Simulation summary

Cd3Hg5Be2S2Te8 (Pm)
functional: GGA-PBEsol
ΔH_mix relative to Cd4BeSTe4 (R3m) and Hg4BeSTe4 (R3m): -2.017 meV atom⁻¹